Simulation summary

With DFT-r2SCAN, we obtain for perovskite RbCaH3 a lowest zone-centre optic mode frequency (negative when imaginary) of 105.9 1/cm.